Mg₃SSe₂ (Immm) was studied in PET-OMat-S (machine-learned potential), where its enthalpy of formation equals -1.29 eV per atom.